Calculated properties

Calculations on Rb2SiAs2 [Ibam] with DFT-r2SCAN yield a maximum directional lattice thermal conductivity at 300 K from the Boltzmann transport equation with r2SCAN of 2.44 W m⁻¹ K⁻¹.
Calculations on AlNdBa2O5 [P21] with DFT-r2SCAN yield a formation energy per atom of -3.2 eV per atom.
Calculations on the (110) surface of PtGe2 [Pnnm] with DFT-r2SCAN yield a work function φ of 4.4 eV.
With DFT-r2SCAN, we obtain for spinel CdY2S4 a magnetization M of 0.0 μ_B/atom.